Simulation summary

HSE06 run on tetragonal NaMg₂AlSe₄ (I4̄2m, no. 121) finished: ΔHf = -1.3 eV per atom
HSE06 run on Ti3Rh2NiGaAl2 (Amm2) finished: ΔHf = -0.9 eV per atom
PET-MAD-S 1.6 (machine-learned potential) run on tetragonal Zr₂Ge (I4/mcm, no. 140) finished: ΔHf = -0.8 eV per atom
HSE06 run on monoclinic Rh₂CoSe₆ (C2/m, no. 12) (remark: doubtful: it includes the strain energy of another functional's geometry) finished: ΔHf = -0.5 eV per atom
LDA run on Bi2Sb4STe8 (Cm), sheet, 1 layer (remark: doubtful: it includes the strain energy of another functional's geometry) finished: ΔHf = -0.1 eV per atom
PET-OMat-S (machine-learned potential) run on trigonal Ag₂Cu₅Al₅ (P3m1, no. 156) finished: ΔHf = 0.0 eV per atom
PBEsol run on tetragonal IrNiCuAl₂Ga (I4mm, no. 107) finished: ΔHf = -0.5 eV per atom
r2SCAN+D3(BJ) run on orthorhombic V₂TiMoS₈ (Pmm2, no. 25) finished: ΔHf = -1.1 eV per atom
PBEsol run on monoclinic Hf₂Ti₃Ge₄ (P2₁/c, no. 14) finished: ΔHf = -0.8 eV per atom
LDA run on tetragonal ZrV₂Ge₂ (P4/mbm, no. 127) (remark: doubtful: it includes the strain energy of another functional's geometry) finished: ΔHf = -0.4 eV per atom
PET-MAD-S 1.6 (machine-learned potential) run on hexagonal ZrSeTe (P6₃mc, no. 186) (remark: doubtful: it includes the strain energy of another functional's geometry) finished: ΔHf = -1.3 eV per atom
PBEsol run on orthorhombic TaNiSi (Pnma, no. 62) finished: ΔHf = -0.8 eV per atom
AM05 run on Ca3Bi3As2PS3 (Cm) (remark: doubtful: it includes the strain energy of another functional's geometry) finished: ΔHf = -0.9 eV per atom
PET-OMAD-S (machine-learned potential) run on cubic Mg₂RhAu (Fm3̄m, no. 225) finished: ΔHf = -0.5 eV per atom
r2SCAN+D4 run on rhombohedral LaH₂Cl (R3̄m, no. 166) finished: ΔHf = -1.5 eV per atom
HSE06 run on orthorhombic Ta₄Nb₅W (Amm2, no. 38) finished: ΔHf = 0.0 eV per atom
r2SCAN+rVV10 run on tetragonal Zr₄CoPt (I422, no. 97) finished: ΔHf = -0.5 eV per atom
PBEsol+D3(BJ) run on monoclinic MgHgZn₂SeS₃ (Cm, no. 8) (remark: doubtful: it includes the strain energy of another functional's geometry) finished: ΔHf = -0.8 eV per atom
PBEsol run on orthorhombic Pd₆CuZn₂ (Fmmm, no. 69) finished: ΔHf = -0.3 eV per atom
LDA run on tetragonal Zr₂TiGe₂ (P4/mbm, no. 127) (remark: doubtful: it includes the strain energy of another functional's geometry) finished: ΔHf = -0.8 eV per atom
r2SCAN+SOC run on Hf4MoPd3 (P4/mmm) (remark: doubtful: it includes the strain energy of another functional's geometry) finished: ΔHf = -0.5 eV per atom
MACE-MPA-0 (machine-learned potential) run on orthorhombic Ti₄W₄Co₄Ni₃Pt (Immm, no. 71) finished: ΔHf = -0.2 eV per atom
WC run on tetragonal Zr₃Ge₂ (P4/mbm, no. 127) finished: ΔHf = -0.9 eV per atom
r2SCAN run on orthorhombic Y₂Rh₂Zn (Immm, no. 71) finished: ΔHf = -0.8 eV per atom
MACE-MPA-0 (machine-learned potential) run on trigonal Ti₃Si₅C₈ (P3m1, no. 156) finished: ΔHf = -0.1 eV per atom
BEEF-vdW run on cubic Ti₆CSb₂ (Fm3̄m, no. 225) (remark: doubtful: it includes the strain energy of another functional's geometry) finished: ΔHf = -0.5 eV per atom
r2SCAN+D4 run on rhombohedral Sr₂CaP₂O₈ (R3̄m, no. 166) (remark: doubtful: it includes the strain energy of another functional's geometry) finished: ΔHf = -3.2 eV per atom
r2SCAN run on TiMn2Ga3 (Cmmm) (remark: doubtful) finished: ΔHf = -0.3 eV per atom
TM run on rhombohedral In₃Te (R3̄m, no. 166) (remark: doubtful: it includes the strain energy of another functional's geometry) finished: ΔHf = -0.1 eV per atom
r2SCAN run on monoclinic HfZr₅N₅ (C2/m, no. 12) finished: ΔHf = -1.8 eV per atom
r2SCAN+rVV10 run on rhombohedral CaMg₃O₈ (R3̄, no. 148) (remark: doubtful: it includes the strain energy of another functional's geometry) finished: ΔHf = -2.0 eV per atom
r2SCAN run on monoclinic Ba₂CN₂Br₂ (C2/m, no. 12) finished: ΔHf = -1.7 eV per atom